First-principles data

Compound, System, Theory, Result
second intermediate in the aqueous cleavage of the Ge-Si bond of Ge(OSiH3)2(SiH3)-SiH3 (a cluster model of SiGe under its native oxide) by OH⁻, "3 further explicit waters, etchant at 1 mol/L, associative path; at this point: with the bond broken and a new group on the center", B3LYP-D4/C-PCM, Ge–Si distance to the leaving group 3.988 Å
the second transition state in the aqueous cleavage of the Ge-Si bond of Ge(SiH3)(OH)2-SiH3 (a cluster model of SiGe) by HF with H3O⁺, "3 further explicit waters, etchant at 1 mol/L, its parts already together, associative path; at this point: Ge-Si breaks and H transfer", B3LYP-D4/C-PCM, Ge–Si distance to the leaving group 3.672 Å; imaginary frequency (absolute value) 32 1/cm
the third transition state in the aqueous oxidation of the Ge-Si bond of Ge(OSiH3)3-SiH3 (a cluster model of SiGe under its native oxide) by H2O2, "3 further explicit waters, etchant at 1 mol/L, multistep oxidation; at this point: Ge-O forms, O-O breaks and H transfer", B3LYP-D4/C-PCM, Ge–Si distance to the leaving group 3.047 Å; imaginary frequency (absolute value) 386 1/cm; Ge-O distance (forming bond) 2.445 Å; angle of the bond being formed to the leaving-group bond 34 degrees
first intermediate in the aqueous oxidation of the Ge-Si bond of Ge(OSiH3)3-SiH3 (a cluster model of SiGe under its native oxide) by peracetic acid, "3 further explicit waters, etchant at 1 mol/L, multistep oxidation; at this point: with the bond whole", B3LYP-D4/C-PCM, Ge–Si distance to the leaving group 2.829 Å
Ge(SiH3)3-SiH3(aq), before the bond indicated by the dash is attacked, B3LYP-D4/C-PCM, Ge–Si distance to the leaving group 2.390 Å
the first intermediate in the aqueous cleavage of the Ge-Si bond of Ge(SiH3)(OH)2-SiH3 (a cluster model of SiGe) by water (helped by F⁻), "3 further explicit waters, etchant at 1 mol/L, associative path; at this point: adduct", B3LYP-D4/C-PCM, Ge–Si distance to the leaving group 2.401 Å
the second intermediate in the aqueous cleavage of the Ge-Si bond of Ge(OH)3-SiH3 (a cluster model of SiGe) by OH⁻, "3 further explicit waters, etchant at 1 mol/L, associative path; at this point: with the bond broken and a new group on the center", B3LYP-D4/C-PCM, Ge–Si distance to the leaving group 4.202 Å
aqueous GeH(SiH3)F-SiH3, before any attack on the bond shown by the dash, B3LYP-D4/C-PCM, Ge–Si distance to the leaving group 2.400 Å